DFT results

tetragonal O8Pb4SiSn2 (space group I-4m2)
functional: SOGGA11
remark: doubtful: it includes the strain energy of another functional's geometry
ΔE_mix vs. F-43m Sn6SiO8 and F-43m Pb6SiO8: -14.24 meV atom⁻¹